| Crystal | System | Theory | Remark | Core-level K 2p binding-energy shift (relative to interstitial K at charge +1) [eV] |
|---|---|---|---|---|
| α-quartz SiO2 | germanium–potassium defect pair (Ge_Si–K_i), charge +1, atom: K with 9 O at 2.42 to 3.22 Å, 3 Si at 2.92 to 3.08 Å and 1 Ge at 3.07 Å, part of the defect | PBEsol ΔSCF on r2SCAN geometries | such values missed their lab check, which had only other elements | -0.05 |